| Crystal | Symmetry | Functional | Density ρ [g/cm^3] | ΔE vs. competing phases [meV atom⁻¹] | Density of states at the Fermi level [per eV per atom] |
|---|---|---|---|---|---|
| Dy2ScS3 | I4/mmm | DFT-r2SCAN | 6.48 | 29 | 0.47 |